Calculated properties

Crystal; Symmetry; Case; Theory; Remark; Result
InGaZnO4 (R3m) with Se on 1.56% of the O sites (7.7×10²⁰ cm⁻³); -; crystal with Ga and Zn in separate layers, periodic array of neutral dopants, site beside 1 Ga and 3 Zn, at the undoped r2SCAN lattice, site symmetry 3m, no spin-orbit coupling; r²SCAN; "not checked against measurements; another form is close in energy, and other methods may prefer it; the valence band edge is ill-defined"; "calculated mean energy of the Se p level in the gap (above the valence band edge) 0.33 eV; calculated bottom of the Se p level in the gap (above the valence band edge) 0.19 eV; calculated top of the Se p level in the gap (above the valence band edge) 0.44 eV; filling of the Se p level in the gap 100 %; share on Se of the Se p level in the gap 32 %"
HCOOH* decomposition to COOH* and H* on the (10-15) face of ruthenium carrying 1.8 acetylacetonate groups per square nanometer; -; 1.69 nm² cell, acac: acetylacetonate; optB88-vdW//rev-vdW-DF2; "the same calculation in rev-vdW-DF2 missed its lab check on clean surfaces' barriers; the clean surface was searched harder than the layer; the saddle is mainly another motion than the bond's breaking; the clean surface's value is doubtful; the clean surface's cell may differ in width"; energy of the transition state less that on the clean surface, both relative to the gas -0.16 eV
Si; -; H_{i}–Pd_{Si}, most stable geometry for each charge state; r²SCAN; the spin is unsure; "lowest principal value of the elastic dipole (positive if it expands the crystal) (charge -1, Fermi level at the valence band top) -10.0 eV; middle principal value of the elastic dipole (positive if it expands the crystal) (charge -1, Fermi level at the valence band top) 3.5 eV; highest principal value of the elastic dipole (positive if it expands the crystal) (charge -1, Fermi level at the valence band top) 7.2 eV"
single interstitial Rh atom in a-AlN; -; E_F = E_g/2 above the VBM; PBEsol on r2SCAN geometries; "not checked against measurements; a learned potential made the glass; no lower charge was tried"; most stable charge state -1 e
complex of one oxygen vacancy and 2 hydrogen atoms near the a-HfO2/a-InGaZnO4 interface; -; a-InGaZnO4 side of interface 1, d = 6.3 Å; HSE; "one site in one model; a nearby site is lower; a lower state of another sort isn't counted; a lower structure may be missing; the passivant doesn't stay bonded at the defect; includes a wider rearrangement of the stack; its depth differs with its charge; not checked against measurements"; binding energy (positive if bound) relative to 2 free H atoms (charge +2 before and after) 5.71 eV
gas-phase ion-pair formation e⁻ + Se(NHMe)(NEtMe) → Se(NEtMe)⁻ + NHMe⁺ (rearranged) + e⁻; -; -; r2SCAN-D4//ωB97X-D3(BJ); not checked against measurements; thermochemical threshold energy at 0 K 6.58 eV
H-terminated Si0.5Ge0.5(100)-(2×1) surface with one H per dimer atom; -; etch step (*Ge)2(*SiH)GeH + I(g) → (*Ge)2(*SiH)Ge• + HI(g) (I• taking H), surface area of 1.22 nm² per cell; HSE06-D3(BJ)//r2SCAN+rVV10; "this method missed its lab check on barriers; a barrierless path may exist; a lower path may exist; no saddle was found; one random arrangement of the alloy; semilocal DFT tends to lower or remove radicals' barriers"; activation barrier (from the adsorbed state) 0.44 eV
amorphous oxide of In and Ga in the atomic ratio 1:5; -; "In atom (bonded to 6 O; 3.21 Å from the defect) at interstitial H (charge +1; as a hydroxyl; nearest metals Ga at 2.5 Å, In at 2.6 Å, Ga at 2.6 Å, In at 2.6 Å and Ga at 2.7 Å)"; r²SCAN; "not checked against measurements; a learned potential made the glass; without the cell's charged background, about 0.2 eV higher per unit of positive charge; with the core hole its sign may differ"; "initial-state In 1s binding-energy shift (relative to its element's mean in the defect-free film) 0.37 eV; initial-state In 1s binding-energy shift (relative to the same atom without the defect) 0.12 eV"
wurtzite GaN; P63mc; As on N's site next to F on N's site, charge +1, spin 1/2, about C1 symmetry, nucleus: Ga with 2 N at 1.92 Å and 1 As at 2.28 Å, with the most spin; r2SCAN on HSE06 geometries; this charge is never the stable one; "quadrupole coupling eQVzz/h of ⁶⁹Ga 35.9 MHz; net spin on the atom (in its Voronoi cell) 0.317 electrons"
bare Cu(110); -; ordered monolayer of the carboxylic acid C19H38O2 (R-COOH → RCOO* + ½ H2, R = octadecyl); optB88-vdW on rev-vdW-DF2 geometries; this kind of calculation missed its lab check; packing density with the lowest energy per molecule (out of 3.72, 4.46 and 5.58) 4.46 molecules/nm²
H-covered Ge(111) with one adatom bound to each topmost Ge; -; etch step (*Ge)GeF3 + HF(g) → *GeH + GeF4(g) (HF breaking the last Ge-Ge back bond), simulation cell of 1.25 nm²; r2SCAN+rVV10; -; "change in the cell's outward dipole (at the transition state, from the surface before the step) -0.03 e Å; Hirshfeld charge of the reacting F atom (at the transition state) -0.19 e; Hirshfeld charge of the reacting H atom (at the transition state) 0.02 e; change in the cell's outward dipole (after the step, with any gaseous product gone, from the surface before the step) 0.60 e Å"
Zn2SnO4 (P4122) with a 1.56% Cl fraction on the O sublattice (7.7×10²⁰ cm⁻³); -; periodic array of neutral dopants, site beside 3 Zn and 1 Sn, at the undoped r2SCAN lattice, no spin-orbit coupling; LAK on r2SCAN geometries; the same calculation in HSE06 missed its lab check; "calculated change in the band gap (undoped host with as many electrons in jellium) -0.004 eV; rise of the absorption edge (undoped host with as many electrons in jellium) 0.940 eV; optical effective mass (undoped host with as many electrons in jellium) 0.399 m_e; unscreened plasma energy (undoped host with as many electrons in jellium) 1.63 eV"
corundum (Al2O3); -; N_{O}–Ca_{Al}, charge -1, spin 1/2, about C1 symmetry, nucleus: Al with 5 O at 1.88 to 1.97 Å and 1 N at 1.96 Å, 1.96 Å from the atom with the most spin; r2SCAN on HSE06 geometries; -; "quadrupole coupling eQVzz/h of ²⁷Al -5.36 MHz; net spin on the atom (in its Voronoi cell) -0.004 electrons"
Sb substituting for the Si atom at a dangling-bond site (three Si back bonds) near the HfO2/Si(001) interface; -; at a depth of 0.6 Å in Si, measured from interface 1 between its upper (001) face and HfO2; HISS; "one site in one model; not checked against measurements"; passivation reaction energy (negative if exothermic) exchanging atoms with rhombohedral Sb and Si (Fermi level at mid-gap of Si) -1.08 eV
ZnO; -; point defect Fe_{Zn}, spin magnetic moments of 5 and 4 μB in charge states +1 and 0, respectively; HSE; -; "mass-weighted displacement ΔQ between the charge states (+1/0) 1.40 amu^½ Å; largest displacement of an atom between the charge states (+1/0) 0.12 Å"
MgO; -; V_{Mg}–Ti_{Mg}, charge -2, spin 1, about C2v symmetry, nucleus: O with 4 Mg at 1.98 to 2.06 Å and 1 Ti at 2.09 Å, 2.09 Å from the atom with the most spin, mean of 2 alike; DD-PBE0 on HSE06 geometries; -; "isotropic ¹⁷O hyperfine coupling a 1.88 MHz; axial ¹⁷O hyperfine coupling b (A∥ = a + 2b) -2.22 MHz; quadrupole coupling eQVzz/h of ¹⁷O 0.95 MHz; net spin on the atom (in its Voronoi cell) 0.034 electrons"
layered hexagonal (held flat) Zn0.67Mg0.33O with S on 2.08% of the anion sites; -; stress-free, one quasi-random Zn32Mg16O47S cell; GGA-PBEsol; not checked against measurements; energy relative to the wurtzite phase 70.1 meV per formula unit
single Na adatom on clean NiSi(010) (Pnma setting with b as the shortest axis); -; -; transition-state theory on RPBE with r2SCAN+rVV10's prefactor; "the same calculation in r2SCAN+rVV10 missed its lab check on barriers; the thin slab distorts; the surface is metastable, as it has a lower form"; "rate per path of hopping in the easiest direction (25 °C) 2.9e+09 s⁻¹; rate per path of hopping in the easiest direction (100 °C) 1.1e+10 s⁻¹; rate per path of hopping in the easiest direction (250 °C) 5.1e+10 s⁻¹"
rutile-structured TiO2 with 2 lanthanum substituted for titanium and 2 interstitially incorporated lithium per 8 formula units; -; lowest-energy configuration found, zero stress, space group P1; DFT-LDA; "not checked against measurements; the rutile cell is partly reconstructed; another form of the cell is lower in this method"; calculated band gap 2.99 eV
hydroxylated α-cristobalite SiO2(101) (single silanols, 4.9 OH/nm²); -; "reaction O-AlMe(OiPr)* + H2O2 → O-Al(OMe)(OiPr)* + H2O (oxidant's insertion; following O-H* + AlMe2(OiPr) → O-AlMe(OiPr)* + CH4; the grafted Al is bonded to one O and one OH of the surface), in-plane supercell area of 1.63 nm²"; transition-state theory on r2SCAN+rVV10; not checked against measurements; "log10 of the rate of crossing the barrier in s⁻¹ (from the gas at 1 Torr, per free site, 100 °C) -1.3; log10 of the rate of crossing the barrier in s⁻¹ (from the gas at 1 Torr, per free site, 200 °C) -0.4; log10 of the rate of crossing the barrier in s⁻¹ (from the gas at 1 Torr, per free site, 300 °C) 0.2; log10 of the rate of crossing the barrier in s⁻¹ (from the gas at 1 Torr, per free site, 400 °C) 0.7; log10 of the rate constant of crossing the barrier in s⁻¹ (from the adsorbed state, 100 °C) -0.6; log10 of the rate constant of crossing the barrier in s⁻¹ (from the adsorbed state, 200 °C) 2.6"
hexagonal La2O3; -; Y_{La}–Al_{La}, charge -1, spin 1/2, about Cs symmetry, nucleus: La with 7 O at 2.41 to 2.94 Å, 3.64 Å from the atom with the most spin, mean of 2 alike; PBEsol on HSE06 geometries; -; net spin on the atom (in its Voronoi cell) 0.101 electrons
N on O's site near the interface of amorphous HfO2 on amorphous InGa3Zn2O8; -; 1.1 Å into the amorphous HfO2 from interface 1, at a site bonded to 3 Hf; HSE; one site in one model; "net spin moment (charge state +3) 0.00 μB; length of the N atom's shortest bond, to O (charge state +3) 1.424 Å; intrinsic atomic orbital (IAO) charge of the N atom (charge state +3) -0.25 e"
bare HfN(100); -; recoil ejection of Hf from the surface, kick along the outward normal to the Hf atom, which has 5 Hf-N bonds to the surface and lies 0.14 Å below the highest atom, 0.82 nm² cell at 0 K, one trajectory after a recoil of 10.5 eV; r2SCAN molecular dynamics; -; "gain in potential energy (at 178.86 fs) 8.83 eV; gain in potential energy (at 226.57 fs) 8.79 eV"
clean W(110) surface; -; "F atom (bonded to B, and to W of the surface; one of 3 alike) of intact adsorbed BF3, areal coverage of 0.88 per square nanometer"; r2SCAN on r2SCAN+rVV10 geometries; -; "Bader charge of F (ground state) -0.84 e; Bader charge of F (with the core hole, counting its charge) -0.09 e; adsorbate's gain of Bader electrons with the core hole (which overstates the charge transfer) 0.48; range of the initial-state F 1s shifts over the like atoms (highest less lowest) 0.25 eV"